Simulation summary

[r2SCAN + T-matrix and Boltzmann transport] cubic BAs, lithium interstitial defect (Liᵢ), defect charge +1, concentration 1e20 cm⁻³, carrier-phonon scattering not included (remark: this method missed its lab check on dopants that give free carriers): mean defect scattering rate of 1.5 THz phonons = 0.030 ns⁻¹, mean defect scattering rate of 2 THz phonons = 0.10 ns⁻¹, mean defect scattering rate of 3 THz phonons = 0.69 ns⁻¹, mean defect scattering rate of 4 THz phonons = 4.5 ns⁻¹, mean defect scattering rate of 6 THz phonons = 33 ns⁻¹, mean defect scattering rate of 8 THz phonons = 34 ns⁻¹
[HSE06 (partly with r2SCAN force constants) + T-matrix and Boltzmann transport] MgO (space group No. 225), strontium atom occupying a magnesium lattice site (Sr_{Mg}), neutral, defect concentration 1 × 10²⁰ cm⁻³ (remark: the same calculation in r2SCAN missed its lab check): mean defect scattering rate of 2 THz phonons = 0.85 ns⁻¹, mean defect scattering rate of 3 THz phonons = 5.6 ns⁻¹, mean defect scattering rate of 4 THz phonons = 43 ns⁻¹, mean defect scattering rate of 6 THz phonons = 140 ns⁻¹, mean defect scattering rate of 8 THz phonons = 97 ns⁻¹, mean defect scattering rate of 12 THz phonons = 190 ns⁻¹
[HSE06 (partly with r2SCAN force constants) + T-matrix and Boltzmann transport] 4H-SiC, iron atom occupying a carbon lattice site (Fe_{C}), 4H host, 1×10²⁰ cm⁻³ of Fe shifted off k-type C sites, each with q = +2 and 2 unpaired e⁻, scattering by free electrons and holes ignored (remark: the same calculation in r2SCAN missed its lab check on dopants that give free carriers; the defect's scattering is probably a little low; leaves out scattering by the defect's spin or reorientation; from a small supercell, whose images affect the defect strongly): mean defect scattering rate of 2 THz phonons = 0.56 ns⁻¹, mean defect scattering rate of 3 THz phonons = 7.1 ns⁻¹, mean defect scattering rate of 4 THz phonons = 130 ns⁻¹, mean defect scattering rate of 6 THz phonons = 100 ns⁻¹, mean defect scattering rate of 8 THz phonons = 170 ns⁻¹, mean defect scattering rate of 12 THz phonons = 150 ns⁻¹
[PBEsol (partly with r2SCAN force constants) + T-matrix and Boltzmann transport] beta-Ga₂O₃ (space group No. 12), phosphorus atom occupying a gallium lattice site (P_{Ga}), q = +2 defects at 1x10^20 cm^-3 on fourfold (tetrahedral) Ga sites, ignoring scattering from mobile carriers (remark: the same calculation in r2SCAN missed its lab check on dopants that give free carriers; the defect's scattering is probably a little low): mean defect scattering rate of 1.5 THz phonons = 3.5 ns⁻¹, mean defect scattering rate of 2 THz phonons = 16 ns⁻¹, mean defect scattering rate of 3 THz phonons = 74 ns⁻¹, mean defect scattering rate of 4 THz phonons = 85 ns⁻¹, mean defect scattering rate of 6 THz phonons = 100 ns⁻¹
[PBEsol (partly with r2SCAN force constants) + T-matrix and Boltzmann transport] bixbyite In₂O₃, nitrogen atom occupying an oxygen lattice site (N_{O}), charge state +3, 2 unpaired electrons, off-center N, free-carrier scattering neglected, defect concentration 1 × 10²⁰ cm⁻³ (remark: the same calculation in r2SCAN missed its lab check on dopants that give free carriers; the defect's scattering is probably a little low; leaves out scattering by the defect's spin or reorientation; rough, as an atom is too loosely held to be harmonic): mean defect scattering rate of 0.5 THz phonons = 1.4 ns⁻¹, mean defect scattering rate of 1 THz phonons = 66 ns⁻¹, mean defect scattering rate of 1.5 THz phonons = 140 ns⁻¹, mean defect scattering rate of 2 THz phonons = 56 ns⁻¹, mean defect scattering rate of 3 THz phonons = 110 ns⁻¹, mean defect scattering rate of 4 THz phonons = 100 ns⁻¹
[PBEsol (partly with r2SCAN force constants) + T-matrix and Boltzmann transport] wurtzite AlN (space group No. 186), cadmium atom occupying an aluminum lattice site (Cd_{Al}), defect charge -1, concentration 1e20 cm⁻³, carrier-phonon scattering not included (remark: the same calculation in r2SCAN missed its lab check on dopants that give free carriers; the defect's scattering is probably a little low; from a small supercell, whose images affect the defect strongly): mean defect scattering rate of 2 THz phonons = 4.3 ns⁻¹, mean defect scattering rate of 3 THz phonons = 290 ns⁻¹, mean defect scattering rate of 4 THz phonons = 170 ns⁻¹, mean defect scattering rate of 6 THz phonons = 59 ns⁻¹, mean defect scattering rate of 8 THz phonons = 92 ns⁻¹, mean defect scattering rate of 12 THz phonons = 93 ns⁻¹
[HSE06 (partly with r2SCAN force constants) + T-matrix and Boltzmann transport] diamond-cubic Ge (space group Fd-3m), As on Ge's site, charge +1, no free-carrier scattering, 1e20 defects/cm³ (remark: the same calculation in r2SCAN missed its lab check on dopants that give free carriers): mean defect scattering rate of 0.5 THz phonons = 0.00056 ns⁻¹, mean defect scattering rate of 1 THz phonons = 0.012 ns⁻¹, mean defect scattering rate of 1.5 THz phonons = 0.10 ns⁻¹, mean defect scattering rate of 2 THz phonons = 1.5 ns⁻¹, mean defect scattering rate of 3 THz phonons = 3.2 ns⁻¹, mean defect scattering rate of 4 THz phonons = 0.97 ns⁻¹
[PBEsol (partly with r2SCAN force constants) + T-matrix and Boltzmann transport] cubic diamond (C), substitutional hydrogen (H_{C}), charge state +1, off-center H, free-carrier scattering neglected, defect concentration 1×10²⁰ cm⁻³ (remark: the same calculation in r2SCAN missed its lab check on dopants that give free carriers; from a small supercell, whose images affect the defect strongly): mean defect scattering rate of 4 THz phonons = 0.60 ns⁻¹, mean defect scattering rate of 6 THz phonons = 3.4 ns⁻¹, mean defect scattering rate of 8 THz phonons = 12 ns⁻¹, mean defect scattering rate of 12 THz phonons = 98 ns⁻¹, mean defect scattering rate of 16 THz phonons = 180 ns⁻¹, mean defect scattering rate of 24 THz phonons = 120 ns⁻¹